First-principles data

Calculations on F on O's site next to Y on Zr's site in HfZrO4 (Pc) (polar orthorhombic phase, Hf and Zr in alternate (001) planes, charge 0, on the O site with 2 Zr at 2.04 to 2.16 Å and 1 Hf at 2.13 Å, atom: Hf with 6 O at 2.03 to 2.25 Å and 1 F at 2.17 Å, 2.2 Å from the defect) with PBEsol ΔSCF on r2SCAN geometries (remark: such values missed their lab check, which had only other elements; the frozen core may make Hf's shifts 10 to 20% too large) yield a core-level Hf 4f binding-energy shift (relative to the perfect crystal) of 0.17 eV.
Calculations on an O atom (bonded to 2 In and 1 Ga; 3.29 Å from the defect) at an O vacancy holding one H (charge +1; as H on metal; the missing O was bonded to 3 In and 1 Ga; nearest metals Ga at 1.9 Å, In at 2.3 Å, In at 2.6 Å, In at 2.7 Å and Ga at 3.6 Å) in In-Ga-O in the amorphous phase (In:Ga at. ratio 1:1) with DFT-r2SCAN (remark: such values missed their lab check; a learned potential made the glass) yield a quadrupole coupling C_Q of ¹⁷O of 1.80 MHz and a field-gradient asymmetry η of 0.38.
Calculations on the removal of one surface atom as TiBr4(g) on initially bare anatase TiO2(001), after adsorbing 10.9 HBr per nm² (1.28 nm² cell) with rev-vdW-DF2//r2SCAN+rVV10 (remark: not checked against measurements; a lower structure may exist; a rebuilt layer, which a real surface needn't reach; an upper bound; the starting surface has a lower form) yield a removal energy (at the easiest site found, with any ligands taken from the surface) of 0.95 eV.
Calculations on the first intermediate in the aqueous cleavage of the Si-As bond of SiH2(OH)-AsH2 (a cluster model of arsenic-doped silicon) by HF with H3O⁺ (3 further explicit waters, etchant at 1 mol/L, its parts already together, associative path; at this point: adduct) with B3LYP-D4/C-PCM yield a Si-As distance (bond to the leaving group) of 2.383 Å, a Si-F distance (new bond) of 1.683 Å and an angle between the new bond and the bond to the leaving group of 100 degrees.
Calculations on an O atom (bonded to 2 In and 2 Zn; 3.30 Å from the defect) at interstitial H (charge -1; as a hydroxyl; nearest metals Zn at 2.3 Å, In at 2.6 Å, Ga at 2.8 Å, In at 2.9 Å and Zn at 3.0 Å) in amorphous In-Ga-Zn oxide (In:Ga:Zn = 5:1:3) with DFT-r2SCAN (remark: such values missed their lab check; a learned potential made the glass; it may ionize in a larger cell; metals trap two of the electrons, and in HSE06 such forms are almost never as stable as charge +1) yield a quadrupole coupling C_Q of ¹⁷O of -2.22 MHz and a field-gradient asymmetry η of 0.44.
With rev-vdW-DF2, we obtain for an ordered monolayer of the sulfonic acid C18H38O3S (R-SO3H → RSO3* + H*, R = octadecyl, H* on a surface anion) on bare tetragonal SrTiO3(001), SrO-ended (areal density 2.2 nm⁻², 2-molecule supercell) (remark: this kind of calculation missed its lab check; such changes were mostly too negative) a change in work function on coating (the step in the vacuum level, with no band bending) of 1.63 eV.
Calculations on the reaction O2* → 2 O* on Ru(10-15) precovered with 0.6 cymene per nm² (1.69 nm² cell, cymene: p-cymene) with r2SCAN+rVV10//rev-vdW-DF2 (remark: the same calculation in rev-vdW-DF2 missed its lab check on clean surfaces' barriers; the search may have missed a lower arrangement of the layer; the clean surface's value is doubtful; the clean surface's cell may differ in width) yield an energy of the transition state less that on the clean surface, both relative to the gas of 0.07 eV.
With binary-encounter-Bethe (BEB) theory on G0W0 levels//ωB97X-D3(BJ), we obtain for gaseous LaBr2(NH2) (name: amidodibromolanthanum) (remark: not checked against measurements) an electron-impact ionization rate coefficient (Maxwellian electrons, kT = 2 eV) of 8e-16 m³/s, an electron-impact ionization rate coefficient (Maxwellian electrons, kT = 3 eV) of 6e-15 m³/s, an electron-impact ionization rate coefficient (Maxwellian electrons, kT = 5 eV) of 3.4e-14 m³/s and an electron-impact ionization rate coefficient (Maxwellian electrons, kT = 10 eV) of 1.5e-13 m³/s.